r²SCAN+D3(BJ)-ATM gives wurtzite ZnSe (P63mc) a calculated widest gap near the Fermi level of 1.971 eV and a calculated gap between filled and empty levels of 1.971 eV. Experimentally, ZnSe (P63mc) has a band gap of 2.8 eV (wurtzite, 0 K, direct). sX-LDA gives substitutional Bi on the Ca site in a sheet of CaMgSbI (sublattice concentration 1/8) a calculated widest gap near the Fermi level of 1.122 eV and a calculated gap between filled and empty levels of 0.000 eV. HSE predicts that Rb4Ag2As2SeS7 (No. 1) (widely separated impurity pair) has a calculated widest gap near the Fermi level of 2.542 eV, a calculated gap between filled and empty levels of 2.542 eV and an interaction energy of the pair (negative for attraction) of 0.001 eV. vdW-DF2 gives 2H-SnS2 a calculated widest gap near the Fermi level of 1.311 eV and a calculated gap between filled and empty levels of 1.311 eV. Measurements on SnS2 (P-3m1) find a band gap of 2.2 eV (CdI2 type, berndtite). HSE gives F substituting for Cl (3-fold site) in Na2Mn3Cl8 (R-3m) (1 in 16) a calculated widest gap near the Fermi level of 4.726 eV, a calculated gap between filled and empty levels of 4.726 eV, a net spin moment of the cell of 30 μB and a largest spin moment on one atom of 4.586 μB. LDA gives substitutional As on the O site in MgSeO4 (No. 82) (sublattice concentration 1/16) (remark: doubtful) a calculated widest gap near the Fermi level of 1.377 eV. GGA-PBEsol predicts that substitutional Ta on the Ca site in cubic CaSiO3 perovskite (sublattice concentration 1/8) has a calculated widest gap near the Fermi level of 3.545 eV and a calculated gap between filled and empty levels of 0.000 eV. DD-RSH-CAM predicts that the strontium tantalum oxide SrTa4O11 (No. 182) has a calculated widest gap near the Fermi level of 6.114 eV and a calculated gap between filled and empty levels of 6.114 eV. HSE predicts that substitutional Al on the Ga site (site 1 of 3) in ordered In0.625Ga0.375P (No. 160) (Al doping level: 11.1%) has a calculated widest gap near the Fermi level of 1.456 eV and a calculated gap between filled and empty levels of 1.456 eV. HSE predicts that Ru substituting for Ge (site 3 of 3) in CaGe2O5 (P-1) (1 in 8) has a calculated widest gap near the Fermi level of 2.909 eV and a calculated gap between filled and empty levels of 2.909 eV. HSE predicts that V substituting for Hf in Ba2HfTe4 (P21/m) (1 in 4) (remark: doubtful) has a calculated widest gap near the Fermi level of 1.511 eV. HSE gives NaLaC2O6 (Pmc21) a calculated widest gap near the Fermi level of 6.594 eV and a calculated gap between filled and empty levels of 6.594 eV.